Computed values

## CoCs<sub>2</sub>SeSF [Cm], uniaxial strain ∥ [11-20]: +2%
r2SCAN results
average volume per atom: 23.5 Å³ per atom

## Zn<sub>4</sub>RhY [F-43m]
r2SCAN+rVV10 results
heat of formation: -0.53 eV per atom